According to hybrid DFT (HSE06), a neutral Ta vacancy (site 5 of 8) in Ta11Mo5 [Pm] (32-atom cell) has a DOS within ~0.4 eV of EF of 0.789 states/eV per atom.

According to revTPSS, the Ge_Sn⁰ defect in Sn2SiGe3 [I-4m2, #119] (periodic cell with 30 atoms) has a DOS within ~0.4 eV of EF of 0.061 states/eV per atom.

According to hybrid DFT (HSE06), Mg6ZnGa [C2/m, #12] has a DOS within ~0.4 eV of EF of 0.333 states/eV per atom.

According to hybrid DFT (HSE06), MnAg2Au6Cu2 [C2/m, #12] has a DOS within ~0.4 eV of EF of 0.233 states/eV per atom, a DOS spin polarization near EF of -3.82 % and a maximum site-projected spin moment of 4.497 Bohr magnetons.

According to DFT (PBEsol), the Ti_Sc defect in Ba3Sc2ZrO9 [P-3m1, #164] (1 of 4 replaced) has a DOS within ~0.4 eV of EF of 0.658 states/eV per atom, a DOS spin polarization near EF of -27.82 %, a total spin moment per cell of 2.494 Bohr magnetons and a maximum site-projected spin moment of 0.285 Bohr magnetons.

At the HSE03 level, the Al_Ni defect in Ti3Ni [Imm2, #44] (11.1% Al substitution) shows a DOS within ~0.4 eV of EF of 0.831 states/eV per atom.

According to GAM, the Vac_Ge⁰ defect in MgRh4Zn2Ge [P4/mmm, #123] (periodic cell with 32 atoms) has a DOS within ~0.4 eV of EF of 0.564 states/eV per atom.

According to DFT (PBEsol), the P_N defect (next to 6 Zr) in ordered Hf0.25Zr0.75N [P4/mmm, #123] (1 of 16 replaced) has a DOS within ~0.4 eV of EF of 0.335 states/eV per atom.

According to hybrid DFT (HSE06), Ba5As2 [C2/c] has a DOS within ~0.4 eV of EF of 0.709 states/eV per atom.

According to DFT (LDA), the Ir_i⁰ defect in Ba2Ir3O8 [C2/m, #12] (periodic cell with 26 atoms) (remark: doubtful: the average over energy may be far from the value at the Fermi level itself, and can even change the other way) has a DOS within ~0.4 eV of EF of 0.444 states/eV per atom.

At the hybrid DFT (HSE06) level, TaNb4Si3 [C2/c] shows a DOS within ~0.4 eV of EF of 0.410 states/eV per atom.

According to DFT (r2SCAN), the Zn_Cu defect (site 2 of 4) in PdCu4 [P42/m, #84] (1 of 32 replaced) has a DOS within ~0.4 eV of EF of 0.293 states/eV per atom.

At the DFT (PBEsol) level, S substituting for P in BaGaP2O8 [C2/m] (1 in 8) (remark: doubtful: the cell isn't fully relaxed) shows a DOS within ~0.4 eV of EF of 0.587 states/eV per atom.

According to r²SCAN+rVV10, the Zn_Al defect (next to 6 Al, 2 Cu and 4 Mo) in Mo4NiCuAl10 [Pmmm, #47] (1 of 20 replaced) has a DOS within ~0.4 eV of EF of 0.332 states/eV per atom, a DOS spin polarization near EF of -41.07 %, a total spin moment per cell of 1.977 Bohr magnetons and a maximum site-projected spin moment of 0.682 Bohr magnetons.

According to TASK, Sc4Co3RuC8 [I-42m, #121] has a DOS within ~0.4 eV of EF of 0.330 states/eV per atom.

At the rev-vdW-DF2 level, Zn substituting for Ag (next to 6 Ag and 6 Pt) in Pt2Ag3 [R-3m] (1 in 21) shows a DOS within ~0.4 eV of EF of 0.394 states/eV per atom.